First-principles data

crystal	system	method	remark	result
amorphous InGaZnO4 of low density (4.75 g/cm³)	O atom (bonded to 2 Ga and 1 Zn; 3.70 Å from the defect) at interstitial H (charge -1; as a hydroxyl; nearest metals Ga at 2.4 Å, Zn at 2.6 Å, In at 2.6 Å, Ga at 3.0 Å and Ga at 3.1 Å)	r2SCAN meta-GGA	such values missed their lab check; a learned potential made the glass; metals trap two of the electrons, and in HSE06 such forms are almost never as stable as charge +1; includes a lasting rearrangement of the glass	quadrupole coupling C_Q of ¹⁷O -5.31 MHz; field-gradient asymmetry η 0.68
Ga2O3 in the amorphous phase	O atom (bonded to 4 Ga at 1.83 to 2.24 Å), defect-free quenched configuration #3	LAK on r2SCAN geometries	such values missed their lab check; a learned potential made the glass	quadrupole coupling C_Q of ¹⁷O -3.99 MHz